crystal; symmetry; case; theory; result
trirutile NiTa2O6; -; Co substitutional on Ni, substitution level 1/4; PBEsol+DMFT; "largest screened d-shell local moment in the paramagnetic phase 2.843 μ_B; highest instantaneous on-site magnetic moment of the d electrons 2.875 μ_B"
Rh3CoAl4; P4/mmm, #123; Ga substitutional on Al (8-fold site), substitution level 1/16; PBEsol+DMFT; "largest screened d-shell local moment in the paramagnetic phase 0.258 μ_B; highest instantaneous on-site magnetic moment of the d electrons 1.355 μ_B"
(010)-oriented TiW2NbO8 surface; Imm2, #44; film 3.4 angstroms in thickness; PBEsol+DMFT; "largest screened d-shell local moment in the paramagnetic phase 0.461 μ_B; highest instantaneous on-site magnetic moment of the d electrons 1.414 μ_B; effective mass enhancement 1.244"
Fe2Pt3Ni3; Pmmm; -; PBEsol+DMFT; "largest screened d-shell local moment in the paramagnetic phase 2.749 μ_B; highest instantaneous on-site magnetic moment of the d electrons 2.922 μ_B"
(11-20)-oriented Ti2Cr2CN3 surface; R-3m, #166; film 5.9 angstroms in thickness; PBEsol+DMFT; "largest screened d-shell local moment in the paramagnetic phase 0.704 μ_B; highest instantaneous on-site magnetic moment of the d electrons 2.049 μ_B; effective mass enhancement 1.575"
Rb2PdF2Cl2; Pmm2, #25; neutral F vacancy, 28-atom host supercell; PBEsol+DMFT; "largest screened d-shell local moment in the paramagnetic phase 0.803 μ_B; highest instantaneous on-site magnetic moment of the d electrons 0.928 μ_B"
Heusler FeCo2Ga; -; Al substitutional on Fe, substitution level 1/8; PBEsol+DMFT; "largest screened d-shell local moment in the paramagnetic phase 2.595 μ_B; highest instantaneous on-site magnetic moment of the d electrons 2.798 μ_B"
(11-20)-oriented Y2Ni2Te surface; P-6m2, #187; film 4.0 angstroms in thickness; PBEsol+DMFT; "largest screened d-shell local moment in the paramagnetic phase 0.087 μ_B; highest instantaneous on-site magnetic moment of the d electrons 0.998 μ_B; effective mass enhancement 1.201"